PBEsol on HSE06 geometries predicts that the lanthanum–nitrogen complex (La(Zr)–N(O)) in HfZrO4 (Pc, #7) (polar orthorhombic phase, Hf and Zr in alternate (001) planes, charge +1, spin 1/2, on the O site with 2 Hf and 2 Zr at a mean 2.19 Å, about C1 symmetry) has a sum of Hf atomic spin populations of 0.01 electrons, a sum of La atomic spin populations of 0.01 electrons, a sum of N atomic spin populations of 0.59 electrons, a sum of O atomic spin populations of 0.40 electrons and a sum of Zr atomic spin populations of 0.00 electrons. HSE06 hybrid DFT predicts that the yttrium–zirconium complex (Y(Hf)–Zr(Hf)) in orthorhombic HfO2 (Pca21, #29) (charge 0, spin 1/2, about C1 symmetry) (remark: the electron may be partly the host's own) has a sum of Hf atomic spin populations of -0.04 electrons, a sum of O atomic spin populations of 1.04 electrons, a sum of Y atomic spin populations of 0.00 electrons and a sum of Zr atomic spin populations of 0.00 electrons.